{"formula": "Cu2Sn3", "sg": "P-3m1, No. 164", "xc": "DFT-HSE06", "formation energy from the elements [eV/atom]": 0.12}
{"formula": "Hf2TaRu", "sg": "P4/mmm, No. 123", "xc": "SevenNet-l3i5 (machine-learned potential)", "formation energy from the elements [eV/atom]": -0.31}
{"formula": "CsRb2P", "sg": "Fm-3m", "xc": "DFT-r2SCAN", "formation energy from the elements [eV/atom]": -0.27}
{"formula": "KTlS2", "sg": "I4/mcm, No. 140", "xc": "r2SCAN+D3(BJ)", "formation energy from the elements [eV/atom]": -0.88}
{"formula": "chalcopyrite MgSiAs2", "sg": "I-42d", "xc": "DFT (LDA)", "formation energy from the elements [eV/atom]": -0.30}
{"formula": "KNaAl2Si2", "sg": "P4mm, No. 99", "xc": "DFT-PBEsol", "formation energy from the elements [eV/atom]": -0.09}
{"formula": "Ti2Nb2N3", "sg": "I4/mmm", "xc": "r2SCAN+SOC", "formation energy from the elements [eV/atom]": -1.49}
{"formula": "ordered Al0.25In0.75Se2", "sg": "Cm, No. 8", "xc": "rVV10", "formation energy from the elements [eV/atom]": -0.39}
{"formula": "MgAgGaSe3", "sg": "Cm, No. 8", "xc": "r2SCAN+D3(BJ)", "remark": "doubtful: it includes the strain energy of another functional's geometry", "formation energy from the elements [eV/atom]": -0.80}
{"formula": "Lu2S2Se", "sg": "Immm", "xc": "DFT-PBEsol", "formation energy from the elements [eV/atom]": -1.98}
{"formula": "Pb3CdSn2Te6", "sg": "Amm2, No. 38", "xc": "rev-vdW-DF2", "remark": "doubtful: it includes the strain energy of another functional's geometry", "formation energy from the elements [eV/atom]": -0.33}
{"formula": "In4GaP4As", "sg": "Imm2, No. 44", "xc": "DFT-PBEsol", "formation energy from the elements [eV/atom]": -0.22}
{"formula": "YCuOSe", "sg": "P4/nmm, No. 129", "xc": "DFT-r2SCAN", "formation energy from the elements [eV/atom]": -2.22}
{"formula": "Ca2RuRhGe2", "sg": "P-4m2, No. 115", "xc": "PET-OMat-S (machine-learned potential)", "formation energy from the elements [eV/atom]": -0.65}
{"formula": "MnP-type NiSi", "sg": "Pnma", "xc": "DFT-PBEsol", "formation energy from the elements [eV/atom]": -0.59, "observed": "formation enthalpy = -83.9 kJ/mol (298 K)"}
{"formula": "PbMg2ZnSe4", "sg": "Pm", "xc": "PBEsol+D3(BJ)", "remark": "doubtful: it includes the strain energy of another functional's geometry", "formation energy from the elements [eV/atom]": -0.72}